With r2SCAN, we obtain for Mn2MoGa in P4/mmm a nearest neighbours (Mn–Mo) of 2.66 Å and a nearest neighbours (Mn–Ga) of 2.68 Å.